Calculated properties

a free-standing (001) film of 6 cation layers cut from monoclinic (P21/c) HfO2, with 1 HF taken up on each face per 26 Å² cell / PBEsol on r2SCAN+rVV10 geometries (remark: not checked against measurements) / surface formation energy (mean of both faces, relative to the crystal and free HF at 0 K) 0.18 J m⁻² / relative energy (references: bulk monoclinic P21/c and free HF, 0 K) 50.5 meV per cation / ΔE per adsorbed HF with respect to the clean film (negative when adsorption is favored) -2.493 eV
a free-standing (110) film of 4 cation layers cut from polar orthorhombic (Pca21) ZrO2, polar axis c, bare / PBEsol on r2SCAN+rVV10 geometries (remark: not checked against measurements) / surface formation energy (mean of both faces) 1.45 J m⁻² / relative energy ΔE referenced to monoclinic P21/c bulk 893.2 meV per cation / parent bulk phase energy with the monoclinic (P21/c) bulk set to zero 52.3 meV per cation / vacuum-level difference ΔE_vac between the two sides (absolute value) 0.00 eV